compound, space group, case, method, remark, result
Sc2CuC2, #12, -2% strain applied along the [001] axis, PET-OMat-S (machine-learned potential), doubtful: it relaxed to a cell whose proportions differ from the given one's by over 8%, E_strained − E_unstrained 1.410 meV per atom; uniaxial stress (tension positive) -1.872 GPa
Ga2Al2PAs3, #156, -, HISS, -, "calculated direct gap E_g,dir 2.284 eV"